With LAK on r2SCAN geometries, we obtain for an O atom (bonded to 3 In; 3.15 Å from the defect) at interstitial H (charge -1; as H on metal; nearest metals Zn at 1.7 Å, Zn at 1.7 Å, Ga at 2.2 Å, In at 2.8 Å and In at 3.0 Å) in amorphous InGaZnO4 (remark: such values missed their lab check; a learned potential made the glass; usually not the lowest form at this charge) a quadrupole coupling C_Q of ¹⁷O of 2.62 MHz.
Calculations on an O atom (bonded to 3 Ga; 2.92 Å from the defect) at interstitial H (charge -1; as a hydroxyl; nearest metals Ga at 2.5 Å, Zn at 2.5 Å, Ga at 2.6 Å, In at 3.0 Å and Zn at 3.4 Å) in a-InGaZnO (In:Ga:Zn = 1:3:2) with HSE06 on r2SCAN geometries (remark: such values missed their lab check; a learned potential made the glass; metals trap two of the electrons, and in HSE06 such forms are almost never as stable as charge +1) yield a quadrupole coupling C_Q of ¹⁷O of 5.55 MHz.
Calculations on an O atom (neighbours Ga at 1.97 Å (which has 4 O), Ga at 1.99 Å (4 O), Zn at 2.11 Å (4 O), In at 2.30 Å (6 O); 2.21 Å from the defect) at an O vacancy (charge +2; the missing O was bonded to 1 In, 1 Ga and 1 Zn; nearest metals Ga at 2.1 Å, Zn at 2.1 Å, In at 2.3 Å, In at 3.7 Å and In at 3.8 Å) in a-InGaZnO (In:Ga:Zn = 2:1:1) with LAK on r2SCAN geometries (remark: such values missed their lab check; a learned potential made the glass) yield a quadrupole coupling C_Q of ¹⁷O of -4.03 MHz and a field-gradient asymmetry η of 0.66.
With r²SCAN, we obtain for an O atom (bonded to 3 Ga; 2.68 Å from the defect) at interstitial H (charge -1; as H on metal; nearest metals Ga at 1.7 Å, Ga at 1.8 Å, Ga at 3.2 Å, Ga at 3.3 Å and Ga at 3.6 Å) in amorphous Ga-Zn oxide (Ga:Zn = 2:1) (remark: such values missed their lab check; a learned potential made the glass; usually not the lowest form at this charge; includes a lasting rearrangement of the glass) a quadrupole coupling C_Q of ¹⁷O of 5.93 MHz and a field-gradient asymmetry η of 0.20.
With LAK on r2SCAN geometries, we obtain for an O atom (bonded to 2 In and 2 Zn; 3.97 Å from the defect) at an O vacancy (charge 0; the missing O was bonded to 1 Ga and 3 Zn; nearest metals Zn at 1.5 Å, Ga at 1.5 Å, Zn at 2.0 Å, Zn at 2.3 Å and Zn at 3.4 Å) in a-InGaZnO (In:Ga:Zn = 1:3:6) (remark: such values missed their lab check; a learned potential made the glass) a quadrupole coupling C_Q of ¹⁷O of -2.22 MHz.
Calculations on an O atom (bonded to 3 Ga at 1.82 to 1.98 Å) (the higher in coupling of 2 such) in amorphous Ga2O3 (melt-quench model no. 4, without defects) with LAK on r2SCAN geometries (remark: such values missed their lab check; a learned potential made the glass) yield a quadrupole coupling C_Q of ¹⁷O of 5.07 MHz.
With r2SCAN with semicore states, we obtain for an O atom (bonded to 4 In at 2.13 to 2.24 Å) in a-InGaZnO (In:Ga:Zn = 10:1:1) (melt-quench model no. 4, without defects) (remark: such values missed their lab check; a learned potential made the glass) a quadrupole coupling C_Q of ¹⁷O of -0.89 MHz.
With r²SCAN, we obtain for an O atom (bonded to 4 Ga; 3.23 Å from the defect) at an O vacancy (charge 0; the missing O was bonded to 3 Ga; nearest metals Ga at 1.5 Å, Ga at 1.7 Å, Ga at 2.3 Å, Ga at 3.1 Å and Zn at 3.1 Å) in a-InGaZnO (In:Ga:Zn = 1:4:1) (remark: such values missed their lab check; a learned potential made the glass) a quadrupole coupling C_Q of ¹⁷O of -3.11 MHz and a field-gradient asymmetry η of 0.21.